Computed values

gaseous CuCp(PMe3)⁺ (doublet, cation of: (cyclopentadienyl)(trimethylphosphine)copper) was studied in ωB97X-D3(BJ), where its zero-point energy correction equals 5.385 eV.
Within HSE06 ΔSCF, a Si atom (bonded to 3 O at 1.65 to 1.68 Å; 1.6 Å from the defect's centre; 3.3 Å into the amorphous SiO2 from the interface) at an O vacancy (charge -1; spin moment 1 μB; 3.1 Å into the amorphous SiO2 from the interface) in a stack of amorphous HfO2 on amorphous SiO2 (remark: atoms' shifts narrowly missed their lab check; one small model of the interface; the mean of any spin-split line; the frozen core made Si's shifts 12% too large in test molecules) is found to have a Si 2p chemical shift relative to the same atom in the absence of the defect of -2.53 eV.